Relaxed structures from a DFT study of In on Si's site at the C core of the Lomer edge dislocation in SiC (F-43m)

They can include metastable forms and reference structures, such as a clean host or a free molecule. Learned potentials proposed many of the starting structures, and made any amorphous part.

The defect in the dipole's cell (C280InSi279, net moment 1 μB), relaxed in r2SCAN:
560
Lattice="15.3561 -15.482 -1.5404 15.3562 15.482 1.5401 0 0 12.3218" pbc="T T T"
Si 15.353 -13.818 0
C 16.996 -12.721 0
C 13.99 -12.636 0
Si 15.758 -9.391 0
Si 18.833 -9.442 0
Si 12.754 -9.307 0
Si 9.734 -9.207 0
C 20.436 -8.354 0
C 14.29 -8.254 0
C 17.322 -8.301 0
C 8.188 -8.196 0
C 11.276 -8.206 0
Si 6.649 -5.162 0
Si 9.726 -5.163 0
Si 12.735 -5.072 0
Si 15.732 -4.988 0
Si 18.819 -4.951 -0.001
Si 21.963 -4.886 -0.001
Si 25.121 -4.886 0
C 8.187 -4.177 0
C 5.177 -4.059 0
C 11.197 -4.059 0
C 14.164 -3.906 0
C 17.214 -3.86 0
C 20.336 -3.796 -0.001
C 26.75 -3.8 0
C 23.539 -3.701 -0.001
Si 7.038 -1.04 0
Si 9.336 -1.041 0
Si 4.177 -0.679 0
Si 12.195 -0.678 0
Si 1.125 -0.584 0
Si 15.244 -0.584 0
Si 18.34 -0.518 0
Si 28.725 -0.512 0.001
Si 21.502 -0.38 -0.003
Si 25.503 -0.422 -0.028
C 15.07 -14.905 1.539
Si 17.135 -11.629 1.541
Si 14.094 -11.549 1.543
C 18.768 -10.559 1.541
C 15.682 -10.48 1.543
Si 8.188 -7.184 1.54
Si 11.275 -7.186 1.541
Si 14.293 -7.19 1.543
Si 17.328 -7.191 1.541
Si 20.436 -7.206 1.541
Si 23.544 -7.212 1.54
C 6.64 -6.176 1.54
C 9.735 -6.176 1.54
C 12.78 -6.117 1.541
C 15.792 -6.078 1.541
C 18.869 -6.075 1.541
C 21.988 -6.039 1.541
Si 8.187 -3.175 1.54
Si 5.25 -3.017 1.54
Si 11.123 -3.018 1.54
Si 14.038 -2.822 1.54
Si 17.091 -2.761 1.54
Si 20.245 -2.675 1.54
Si 26.832 -2.676 1.54
Si 23.53 -2.551 1.54
C 6.771 -2.049 1.54
C 9.603 -2.05 1.54
C 3.929 -1.759 1.54
C 12.443 -1.759 1.54
C 15.461 -1.671 1.54
C 18.551 -1.614 1.54
C 28.523 -1.612 1.54
C 21.751 -1.487 1.54
C 25.299 -1.503 1.54
Si 6.24 1.434 1.54
Si 10.139 1.434 1.54
Si 3.063 1.597 1.54
Si 13.323 1.597 1.54
Si 16.409 1.662 1.54
Si 19.423 1.755 1.54
Si 27.722 1.801 1.541
In 24.984 1.973 1.541
Si 22.257 2.111 1.541
C 8.19 2.406 1.54
C 4.79 2.655 1.54
C 11.594 2.654 1.54
C 14.758 2.756 1.54
C 17.805 2.829 1.54
C 20.683 3.04 1.54
C 26.618 3.205 1.54
C 23.464 3.389 1.54
Si 6.625 5.943 1.54
Si 9.754 5.942 1.54
Si 12.903 6.037 1.54
Si 15.983 6.084 1.54
Si 18.992 6.165 1.54
Si 22.001 6.275 1.54
C 8.189 7.108 1.54
C 11.299 7.126 1.541
C 14.417 7.175 1.541
C 17.452 7.218 1.54
C 20.458 7.277 1.54
Si 18.995 10.411 1.54
Si 12.913 10.528 1.541
Si 15.999 10.493 1.54
C 14.515 11.62 1.541
C 17.565 11.576 1.54
C 12.716 -10.335 1.563
Si 15.312 -13.819 3.079
C 16.969 -12.724 3.08
C 13.915 -12.648 3.079
Si 15.755 -9.39 3.083
Si 18.831 -9.442 3.081
Si 12.754 -9.299 3.092
Si 9.731 -9.201 3.08
C 20.434 -8.354 3.081
C 17.32 -8.301 3.082
C 8.187 -8.191 3.083
C 11.274 -8.201 3.085
C 14.29 -8.249 3.089
Si 6.648 -5.161 3.08
Si 9.726 -5.161 3.08
Si 12.735 -5.071 3.081
Si 15.732 -4.987 3.082
Si 18.818 -4.951 3.082
Si 21.962 -4.886 3.082
Si 25.121 -4.886 3.081
C 8.187 -4.176 3.08
C 5.177 -4.059 3.081
C 11.197 -4.058 3.08
C 14.164 -3.905 3.081
C 17.214 -3.86 3.082
C 20.336 -3.796 3.082
C 26.749 -3.8 3.081
C 23.538 -3.701 3.082
Si 7.038 -1.04 3.08
Si 9.336 -1.041 3.08
Si 4.177 -0.679 3.081
Si 12.195 -0.678 3.08
Si 1.125 -0.584 3.081
Si 15.244 -0.584 3.081
Si 18.339 -0.518 3.08
Si 28.725 -0.512 3.079
Si 21.502 -0.38 3.084
Si 25.502 -0.422 3.109
C 5.898 0.376 3.08
C 10.476 0.376 3.08
C 2.801 0.514 3.08
C 13.573 0.514 3.08
C 16.656 0.575 3.081
C 19.742 0.669 3.08
C 27.322 0.684 3.078
C 22.697 1.025 3.115
Si 8.189 3.575 3.081
Si 4.912 3.761 3.081
Si 11.467 3.759 3.081
Si 14.606 3.849 3.081
Si 17.654 3.918 3.08
Si 20.607 4.107 3.079
Si 26.522 4.145 3.088
Si 23.541 4.301 3.073
C 6.6 4.782 3.081
C 9.779 4.781 3.081
C 12.97 4.919 3.081
C 16.064 4.991 3.081
C 19.049 5.109 3.08
C 22.005 5.284 3.093
C 25.082 5.276 3.085
Si 11.297 8.274 3.081
Si 14.407 8.286 3.081
Si 17.443 8.286 3.08
Si 20.457 8.297 3.081
C 9.743 9.442 3.081
C 12.865 9.402 3.081
C 15.942 9.399 3.081
C 18.951 9.365 3.081
Si 14.633 12.724 3.081
Si 17.689 12.66 3.081
C 16.265 13.811 3.081
C 24.229 0.892 3.274
C 15.063 -14.906 4.62
Si 14.072 -11.562 4.62
Si 17.122 -11.632 4.62
C 18.76 -10.561 4.621
C 15.665 -10.488 4.621
C 12.677 -10.371 4.621
Si 8.187 -7.179 4.622
Si 11.273 -7.182 4.623
Si 14.292 -7.188 4.625
Si 17.327 -7.191 4.622
Si 20.435 -7.207 4.622
Si 23.543 -7.212 4.621
C 6.639 -6.174 4.622
C 9.734 -6.173 4.622
C 12.779 -6.114 4.623
C 15.792 -6.076 4.624
C 18.868 -6.076 4.622
C 21.988 -6.04 4.622
Si 8.187 -3.174 4.62
Si 5.25 -3.016 4.621
Si 11.124 -3.016 4.62
Si 14.039 -2.821 4.621
Si 17.094 -2.759 4.621
Si 20.251 -2.674 4.624
Si 26.843 -2.689 4.63
Si 23.542 -2.554 4.626
C 6.771 -2.048 4.621
C 9.603 -2.049 4.621
C 3.929 -1.759 4.621
C 12.444 -1.758 4.621
C 15.463 -1.67 4.621
C 18.556 -1.613 4.621
C 28.527 -1.614 4.62
C 21.763 -1.49 4.624
C 25.329 -1.526 4.645
Si 6.233 1.434 4.621
Si 10.139 1.434 4.621
Si 3.047 1.597 4.62
Si 13.325 1.596 4.621
Si 16.413 1.661 4.621
Si 19.43 1.758 4.62
Si 27.646 1.761 4.617
Si 22.238 2.099 4.628
Si 24.818 2.086 4.64
C 8.188 2.407 4.621
C 4.78 2.655 4.621
C 11.594 2.653 4.621
C 14.76 2.756 4.621
C 17.811 2.829 4.621
C 26.379 3.047 4.612
C 20.69 3.052 4.622
C 23.535 3.324 4.617
Si 6.623 5.943 4.621
Si 9.753 5.942 4.621
Si 12.903 6.037 4.621
Si 15.983 6.084 4.621
Si 18.991 6.165 4.621
Si 21.997 6.285 4.624
C 8.188 7.108 4.621
C 11.299 7.126 4.621
C 14.417 7.175 4.621
C 17.452 7.218 4.621
C 20.455 7.282 4.625
Si 18.995 10.411 4.621
Si 12.913 10.528 4.62
Si 15.999 10.493 4.621
C 14.515 11.621 4.62
C 17.565 11.576 4.621
Si 15.31 -13.82 6.161
C 13.913 -12.652 6.161
C 16.966 -12.725 6.161
Si 15.747 -9.396 6.161
Si 18.827 -9.444 6.161
Si 12.737 -9.317 6.161
Si 9.728 -9.205 6.161
C 20.432 -8.356 6.161
C 14.277 -8.262 6.161
C 17.314 -8.304 6.161
C 8.186 -8.193 6.161
C 11.27 -8.205 6.161
Si 6.648 -5.159 6.161
Si 9.725 -5.158 6.161
Si 12.735 -5.068 6.161
Si 15.734 -4.984 6.161
Si 18.82 -4.95 6.162
Si 21.965 -4.887 6.163
Si 25.124 -4.889 6.163
C 8.186 -4.175 6.161
C 5.176 -4.057 6.161
C 11.197 -4.056 6.161
C 14.165 -3.904 6.161
C 17.217 -3.858 6.162
C 20.338 -3.796 6.163
C 26.755 -3.808 6.167
C 23.542 -3.704 6.164
Si 7.037 -1.039 6.161
Si 9.337 -1.04 6.161
Si 4.175 -0.678 6.161
Si 12.197 -0.678 6.161
Si 1.122 -0.583 6.161
Si 15.249 -0.583 6.161
Si 18.354 -0.517 6.161
Si 28.729 -0.517 6.16
Si 21.546 -0.371 6.16
Si 25.54 -0.377 6.165
C 5.895 0.376 6.161
C 10.477 0.376 6.161
C 2.796 0.514 6.161
C 13.576 0.514 6.161
C 16.664 0.575 6.161
C 19.762 0.672 6.16
C 27.32 0.671 6.16
C 22.734 1.058 6.166
C 24.345 1.051 6.183
Si 8.187 3.574 6.161
Si 4.906 3.76 6.161
Si 11.467 3.759 6.161
Si 14.607 3.848 6.161
Si 17.656 3.918 6.161
Si 20.604 4.106 6.162
Si 26.477 4.103 6.156
Si 23.541 4.294 6.157
C 6.596 4.781 6.161
C 9.778 4.78 6.161
C 12.971 4.919 6.161
C 16.066 4.991 6.161
C 19.05 5.11 6.162
C 22.01 5.273 6.162
C 25.073 5.272 6.16
Si 11.297 8.274 6.161
Si 14.407 8.286 6.161
Si 17.443 8.287 6.161
Si 20.455 8.3 6.163
C 9.743 9.441 6.161
C 12.865 9.402 6.161
C 15.942 9.399 6.161
C 18.95 9.367 6.162
Si 14.635 12.723 6.161
Si 17.689 12.661 6.161
C 16.266 13.811 6.161
C 15.063 -14.906 7.702
Si 14.072 -11.562 7.702
Si 17.122 -11.632 7.701
C 18.76 -10.561 7.701
C 15.665 -10.488 7.701
C 12.677 -10.371 7.701
Si 8.187 -7.179 7.7
Si 11.273 -7.182 7.699
Si 14.293 -7.188 7.697
Si 17.327 -7.192 7.7
Si 20.435 -7.207 7.701
Si 23.544 -7.213 7.701
C 6.639 -6.174 7.7
C 9.734 -6.173 7.7
C 12.78 -6.114 7.699
C 15.792 -6.077 7.698
C 18.868 -6.077 7.7
C 21.988 -6.042 7.701
Si 8.187 -3.174 7.702
Si 5.249 -3.016 7.702
Si 11.124 -3.016 7.702
Si 14.041 -2.821 7.701
Si 17.097 -2.758 7.701
Si 20.255 -2.671 7.701
Si 26.836 -2.678 7.701
Si 23.544 -2.546 7.701
C 6.771 -2.048 7.702
C 9.603 -2.048 7.702
C 3.928 -1.758 7.702
C 12.445 -1.758 7.702
C 15.465 -1.67 7.701
C 18.56 -1.612 7.701
C 28.527 -1.614 7.701
C 21.771 -1.484 7.701
C 25.318 -1.492 7.701
Si 6.232 1.434 7.701
Si 10.14 1.434 7.701
Si 3.045 1.597 7.701
Si 13.327 1.596 7.701
Si 16.417 1.661 7.701
Si 19.437 1.757 7.701
Si 27.646 1.757 7.701
Si 22.253 2.094 7.701
Si 24.832 2.097 7.701
C 8.187 2.407 7.701
C 4.778 2.654 7.701
C 11.595 2.653 7.701
C 14.763 2.756 7.701
C 17.815 2.829 7.701
C 20.698 3.049 7.701
C 26.386 3.051 7.701
C 23.541 3.328 7.701
Si 6.622 5.942 7.701
Si 9.753 5.942 7.701
Si 12.904 6.036 7.701
Si 15.984 6.083 7.701
Si 18.991 6.166 7.701
Si 22 6.279 7.701
C 8.187 7.107 7.701
C 11.299 7.125 7.701
C 14.418 7.174 7.701
C 17.452 7.218 7.701
C 20.458 7.277 7.701
Si 18.994 10.413 7.701
Si 12.916 10.523 7.704
Si 15.999 10.493 7.701
C 14.516 11.62 7.701
C 17.565 11.577 7.702
Si 15.312 -13.819 9.243
C 16.969 -12.724 9.242
C 13.915 -12.648 9.244
Si 15.755 -9.391 9.239
Si 18.831 -9.442 9.241
Si 12.754 -9.299 9.23
Si 9.731 -9.201 9.241
C 20.434 -8.355 9.241
C 17.32 -8.301 9.24
C 8.187 -8.191 9.239
C 11.274 -8.201 9.237
C 14.291 -8.249 9.232
Si 6.648 -5.161 9.242
Si 9.726 -5.161 9.242
Si 12.735 -5.071 9.241
Si 15.733 -4.987 9.24
Si 18.82 -4.951 9.24
Si 21.965 -4.887 9.24
Si 25.124 -4.889 9.24
C 8.187 -4.176 9.242
C 5.177 -4.059 9.241
C 11.197 -4.058 9.241
C 14.165 -3.905 9.241
C 17.216 -3.86 9.24
C 20.338 -3.796 9.239
C 26.755 -3.808 9.236
C 23.542 -3.704 9.238
Si 7.037 -1.039 9.242
Si 9.337 -1.04 9.242
Si 4.175 -0.678 9.242
Si 12.197 -0.678 9.242
Si 1.122 -0.582 9.242
Si 15.249 -0.583 9.242
Si 18.354 -0.517 9.242
Si 28.729 -0.517 9.242
Si 21.546 -0.371 9.242
Si 25.54 -0.377 9.238
C 5.895 0.376 9.242
C 10.477 0.376 9.242
C 2.796 0.514 9.242
C 13.576 0.514 9.242
C 16.664 0.575 9.242
C 19.762 0.672 9.242
C 27.321 0.671 9.242
C 22.734 1.058 9.236
C 24.345 1.051 9.219
Si 8.187 3.574 9.242
Si 4.906 3.76 9.242
Si 11.467 3.759 9.242
Si 14.607 3.849 9.242
Si 17.656 3.918 9.242
Si 20.604 4.106 9.241
Si 26.477 4.103 9.245
Si 23.541 4.294 9.245
C 6.596 4.781 9.242
C 9.779 4.78 9.242
C 12.971 4.919 9.241
C 16.066 4.991 9.241
C 19.05 5.11 9.241
C 22.01 5.273 9.24
C 25.073 5.272 9.242
Si 11.298 8.272 9.241
Si 14.409 8.283 9.242
Si 17.443 8.287 9.241
Si 20.456 8.3 9.24
C 9.744 9.438 9.241
C 12.868 9.397 9.242
C 15.942 9.399 9.241
C 18.95 9.367 9.24
Si 14.635 12.722 9.242
Si 17.689 12.661 9.242
C 16.264 13.812 9.242
C 15.071 -14.905 10.783
Si 17.135 -11.629 10.781
Si 14.094 -11.549 10.779
C 18.768 -10.559 10.781
C 15.682 -10.48 10.779
C 12.716 -10.335 10.759
Si 8.188 -7.184 10.782
Si 11.275 -7.186 10.781
Si 14.294 -7.19 10.779
Si 17.328 -7.191 10.781
Si 20.436 -7.207 10.781
Si 23.544 -7.212 10.781
C 6.64 -6.176 10.782
C 9.735 -6.177 10.782
C 12.781 -6.117 10.781
C 15.793 -6.078 10.78
C 18.869 -6.076 10.781
C 21.988 -6.04 10.781
Si 8.187 -3.175 10.782
Si 5.25 -3.017 10.782
Si 11.124 -3.017 10.782
Si 14.04 -2.822 10.781
Si 17.094 -2.76 10.781
Si 20.251 -2.675 10.779
Si 26.843 -2.689 10.773
Si 23.541 -2.554 10.777
C 6.771 -2.049 10.782
C 9.603 -2.049 10.782
C 3.929 -1.759 10.782
C 12.444 -1.759 10.782
C 15.463 -1.671 10.782
C 18.556 -1.613 10.781
C 28.527 -1.614 10.782
C 21.763 -1.49 10.779
C 25.329 -1.526 10.758
Si 6.233 1.434 10.782
Si 10.139 1.434 10.782
Si 3.047 1.597 10.782
Si 13.325 1.596 10.782
Si 16.413 1.661 10.782
Si 19.431 1.758 10.782
Si 27.646 1.761 10.785
Si 22.238 2.099 10.775
Si 24.818 2.087 10.762
C 8.188 2.407 10.782
C 4.78 2.655 10.782
C 11.595 2.654 10.782
C 14.761 2.756 10.782
C 17.811 2.829 10.782
C 26.379 3.047 10.79
C 20.69 3.052 10.78
C 23.535 3.324 10.785
Si 6.623 5.942 10.782
Si 9.754 5.942 10.782
Si 12.904 6.036 10.782
Si 15.983 6.083 10.782
Si 18.992 6.165 10.782
Si 21.997 6.284 10.778
C 8.188 7.107 10.782
C 11.3 7.125 10.782
C 14.418 7.174 10.782
C 17.452 7.218 10.782
C 20.455 7.282 10.778
Si 18.995 10.411 10.781
Si 12.916 10.523 10.779
Si 16 10.492 10.782
C 14.516 11.62 10.782
C 17.566 11.576 10.781
C 24.229 0.892 12.127
C 5.898 0.376 12.322
C 10.476 0.376 12.322
C 2.801 0.514 12.322
C 13.573 0.514 12.322
C 16.656 0.575 12.322
C 19.742 0.669 12.323
C 27.322 0.684 12.325
C 22.697 1.025 12.287
Si 8.189 3.575 12.322
Si 4.912 3.76 12.322
Si 11.467 3.759 12.322
Si 14.606 3.849 12.322
Si 17.654 3.918 12.323
Si 20.608 4.107 12.323
Si 26.522 4.145 12.315
Si 23.541 4.301 12.329
C 6.6 4.781 12.322
C 9.779 4.78 12.322
C 12.97 4.919 12.322
C 16.065 4.991 12.322
C 19.05 5.109 12.322
C 22.005 5.284 12.309
C 25.082 5.276 12.317
Si 11.297 8.274 12.322
Si 14.407 8.286 12.322
Si 17.443 8.286 12.322
Si 20.457 8.297 12.322
C 9.743 9.441 12.322
C 12.865 9.402 12.322
C 15.942 9.399 12.322
C 18.951 9.365 12.322
Si 14.635 12.723 12.323
Si 17.69 12.66 12.322
C 16.266 13.811 12.322
